First-principles data

Crystal, Symmetry, Case, Functional, Remark, Result, measured
C₆H₁₈N₈O₆Te₂, No. 2, -, OFR2, doubtful: it includes the strain energy of another functional's geometry, enthalpy of formation -0.44 eV atom⁻¹, -
MoNbTe₄, No. 38, -, OFR2, -, density of states within about 0.2 eV of the Fermi energy 0.587 states/eV per atom, -
Ca₃SrSiGe, No. 8, -, MACE-MPA-0+D3(BJ) (machine-learned potential), -, enthalpy of formation -0.59 eV atom⁻¹, -
Sb, Cmmm, -, DFT-HSE06, -, computed band gap 0.00 eV, Sb (amorphous): band gap 0.1 eV
Nb₂VAlO₈, No. 8, ferromagnetic, mBJ, -, computed band gap 1.95 eV, -
RhFe₃Hf₄, No. 123, -, PBEsol+DMFT, -, highest long-lived on-site d-electron moment in the paramagnetic (PM) phase 0.382 μB; largest instantaneous d-shell magnetic moment 1.681 μB; quasiparticle mass enhancement 1.457, -
CuPdRhZr, No. 47, -, DFT-PBEsol, -, cell volume per atom 14.8 A^3/atom, -
AlGaAsSb, No. 10, -, DFT-PBEsol, without LO-TO splitting, ω_max(Γ) 364 cm^-1, -